At the r2SCAN level, Zn2Pt2La (P4/mmm, tetragonal) shows an out-of-plane (c-axis) ρλ product of 23.98 10⁻¹⁶ Ω m². At the r2SCAN level, Ni4TaHfSi4 (Cmmm, orthorhombic) (at 10 GPa) shows a first-shell Ta bond distance (max.) of 3.009 Å and a volumetric strain of -4.390 %.